DFT results

a-In-Ga-O (cation ratio In:Ga = 1:5), O atom (bonded to 3 Ga; 2.77 Å from the defect) at an O vacancy holding two H (charge +2; as one H on metal and a hydroxyl; the missing O was bonded to 1 In and 2 Ga; nearest metals Ga at 1.8 Å, Ga at 1.9 Å, In at 2.5 Å, Ga at 3.2 Å and Ga at 3.6 Å) by DFT-r2SCAN (remark: such values missed their lab check; a learned potential made the glass) -> ¹⁷O C_Q 5.62 MHz, ηQ 0.64